DFT results

In2SbAs (space group No. 123) by r2SCAN meta-GGA => density of states within about 0.4 eV of the Fermi level 0.521 states/eV per atom, highest zone-centre vibration of the computed cell 160.3 cm⁻¹, energy of mixing from InAs and InSb in the Fm-3m structure 46.87 meV/atom
Ca2Au2AsP (space group No. 156) by PET-MAD-S 1.6 (machine-learned potential) => volume 21.7 Å³ per atom
BaPdSiGe2 (space group No. 107), +3% biaxial strain in the (100) plane by r2SCAN meta-GGA (remark: without LO-TO splitting) => highest zone-center phonon 257 cm⁻¹
alpha-calcium metal, +3% uniaxial strain along [111] by HSE06 hybrid DFT => density of states within about 0.2 eV of the Fermi level 0.957 states/eV per atom, mean Fermi velocity 5.678 10⁵ m/s
TaAuCuZn (space group No. 216) by GGA-PBEsol => lowest optical phonon at the zone centre (negative if imaginary) 122.4 cm⁻¹
LaAuAl (space group No. 44), on the lattice of LaZnAl by GGA-PBEsol => computed band gap 0.00 eV
AgMg2BO4 (space group I-42m) by r2SCAN meta-GGA => electron effective mass 0.37 electron masses
MAX-phase Zr2InN, -0.75% biaxial strain in the (0001) plane by r2SCAN+SOC => density of states within about 0.2 eV of the Fermi level 0.392 states/eV per atom, energy relative to the unstrained cell 1.566 meV/atom, mean in-plane stress, positive in tension -1.936 GPa